Computed values

RPBE gives Cu (fcc) sigma-3 (111)[1-10] symmetric tilt grain boundary containing Ar (one segregated atom for every 0.66 nm² of boundary) (remark: the same calculation in r2SCAN missed its lab check) a segregation energy from a substitutional site in bulk Cu (negative if bound) (most stable site) of 0.05 eV.
r²SCAN ΔSCF on r²SCAN+rVV10 geometries predicts that an O atom (in C4H12NO3Si; bonded to H and O; donating an H bond to O) of the adsorbed product of the step O-SiH2(NEt2)* + O3 → O-SiH2(NEtCHMe-OOOH)* (earlier: SiH2(NEt2)2 binds at O-H and loses NEt2 as HNEt2) on α-cristobalite SiO$_2$(101) with 4.9 Q³ silanols/nm² (surface coverage 0.61 nm⁻²) (remark: not checked against measurements; the product may have lower forms) has an initial-state part of the O 1s shift (relative to O bonded to O in gaseous O3) of -0.90 eV.
harmonic transition-state theory on RPBE//rev-vdW-DF2 gives the reaction Ru(cyclo[C(CH2)CHCHCHCH])(MeCp)* → Ru(MeCp)* + cyclo[C(CH2)CHCHCHCH]* on Ru(0001) (remark: an adsorbate's ring lies on the surface, and has nearly left its metal) a log10 of the forward rate constant in s⁻¹ (200 °C) of 12.0, a log10 of the forward rate constant in s⁻¹ (300 °C) of 12.2 and a log10 of the forward rate constant in s⁻¹ (400 °C) of 12.4.
DD-PBE0 on HSE06 geometries gives the (Nb$_{\mathrm{Zr}}$–La$_{\mathrm{Zr}}$) defect complex in monoclinic zirconium(IV) oxide (space group P2$_1$/c, No. 14) (charge +1, spin 1/2, about C1 symmetry, nucleus: Nb with 7 O at 1.87 to 2.30 Å, part of the defect, 4.65 Å from the atom with the most spin) (remark: not checked against measurements; a lower, rearranged state exists; the sign means little, as η is near 1) a quadrupole coupling eQVzz/h of ⁹³Nb of -76.6 MHz.
ωB97M-V/SMD//B3LYP-D4 gives TS2 of aqueous OH⁻/N(CH$_3$)$_4$⁺ etching of the Si-N bond in Si(NH$_2$)$_2$(OH)-NH$_2$, a silicon nitride cluster (3 further explicit waters, etchant at 1 mol/L, its parts already together, associative path; at this point: H transfer) a Si-N Wiberg bond order (bond to the leaving group) of 0.52, an intrinsic atomic orbital charge on the central Si of 1.75 e and an intrinsic atomic orbital charge on the leaving N of -0.90 e.
r²SCAN+rVV10 gives free-standing monolayer 2H-WSe$_2$ with Te replacing Se next to a vacancy of Se in the opposite Se plane (remark: not checked against measurements) a formation energy when neutral (from solid Te and solid Se) of 3.86 eV.
G0W0@ωB97X-D3(BJ)//ωB97X-D3(BJ) predicts that gaseous ZnMe2(SMe2) (name: (dimethyl sulfide)dimethylzinc) has a binding energy of occupied level 1 (counted from the highest, with levels of like energy grouped) of 8.9 eV.
HISS gives a Ga DB (3 N back-bonds) with Zn on the Ga site, Si$_3$N$_4$ on polar GaN, near-interface (0.6 Å from the Si$_3$N$_4$/Ga-face GaN(0001) interface (interface 1), on the GaN side) (remark: one site in one model; a hybrid's energy for a metal is a doubtful reference; not checked against measurements) a passivation reaction energy (negative if exothermic) exchanging atoms with hcp Zn and α-Ga (Fermi level at mid-gap of GaN) of 0.56 eV.
r²SCAN ΔSCF on r²SCAN+rVV10 geometries predicts that a C atom (in C6H18N3Sn; bonded to 3 H and N; one of 6 alike) of the adsorbed product of the step O-H* + Sn(NMe2)4 → O-Sn(NMe2)3* + HNMe2 on hydroxylated monoclinic HfO2(-111), with 2.3 terminal OH, 2.3 bridging OH and 2.3 H2O per nm² (coverage 0.76 per nm²) (remark: not checked against measurements; the product may have lower forms) has a core-level C 1s binding-energy shift (relative to C bonded to 3 H and N in gaseous Sn(NMe2)4) of -1.11 eV, an initial-state part of the C 1s shift (relative to C bonded to 3 H and N in gaseous Sn(NMe2)4) of 0.08 eV and a final-state (screening) part of the C 1s shift (relative to C bonded to 3 H and N in gaseous Sn(NMe2)4) of -1.19 eV.
r²SCAN on HSE06 geometries predicts that Cu$_{\mathrm{Si}}$ in 3C-carborundum (3C structure, net charge +1, electron spin 1, approximate point group C3v) has a net spin on all the C atoms of 1.47 electrons, a net spin on all the Cu atoms of 0.43 electrons and a net spin on all the Si atoms of 0.09 electrons.
r2SCAN meta-GGA predicts that the (H$_{\mathrm{i}}$–P$_{\mathrm{N}}$) defect complex in wurtzite gallium mononitride (M$_{tot}$ = 1 μ_B at q = 0, M$_{tot}$ = 0 μ_B at q = -1, metastable state at q = 0) (remark: one charge is never the lowest (negative U); such values missed their lab check) has a relaxation energy (charge 0, from the geometry of charge -1) of 0.50 eV, a Huang Rhys factor (charge 0, from the geometry of charge -1) of 12, an effective phonon energy (charge 0, along the 0/-1 configuration coordinate) of 33 meV, a relaxation energy (charge -1, from the geometry of charge 0) of 0.74 eV, a Huang Rhys factor (charge -1, from the geometry of charge 0) of 15 and an effective phonon energy (charge -1, along the 0/-1 configuration coordinate) of 43 meV.
rev-vdW-DF2//r²SCAN+rVV10 predicts that SiMe3Cl adsorbed on fluorinated bixbyite Y2O3(111), with 9.3 F per nm² (coverage 0.52 per nm², reacted: split into SiC3H9 (on O) and Cl (on Y), 1 Si-Cl bond opened) (remark: not checked against measurements; one of several forms of this termination; other products may be lower) has a reactive adsorption energy from the gas (negative if exothermic) of -1.57 eV.